Simulation summary

- monoclinic Pb<sub>6</sub>S<sub>2</sub>Se<sub>3</sub>Te (No. 6), substitutional germanium on the lead site (site 5 of 6), 1/12 substitution: DFT-PBEsol energy of substitution 0.8 eV
- cubic Ga<sub>3</sub>RuSc (No. 221), substitutional tin on the gallium site (14-fold site), 1/18 substitution: PET-MAD-S 1.6 (machine-learned potential) energy of substitution -0.1 eV
- CoPdGe2Si2 (R3m), Sn substituting for Si (4-fold site), 1 in 8: optB86b-vdW (remark: doubtful: it includes the strain energy of another functional's geometry) energy of substitution 0.3 eV
- beta-Ga2O3 (C2/m), Rh substituting for Ga (6-fold site), 1 in 12: DFT (LDA) (remark: doubtful: it includes the strain energy of another functional's geometry) energy of substitution 3.3 eV
- monoclinic BaP<sub>3</sub> (No. 14), substitutional strontium on the barium site, 1/8 substitution: optB88-vdW (remark: doubtful: it includes the strain energy of another functional's geometry) energy of substitution 0.3 eV
- monoclinic ordered Ge<sub>0.8</sub>Si<sub>0.2</sub> (No. 8), substitutional tin on the silicon site (site 2 of 2), 1/6 substitution: AM05 energy of substitution 0.2 eV
- anticotunnite Li<sub>2</sub>O, substitutional nickel on the lithium site (3-fold site), 1/32 substitution: hybrid DFT (HSE06) energy of substitution 2.6 eV
- kesterite Cu<sub>2</sub>Se<sub>4</sub>SnZn, substitutional sulfur on the selenium site, 1/20 substitution: WC (remark: doubtful: it includes the strain energy of another functional's geometry) energy of substitution -0.5 eV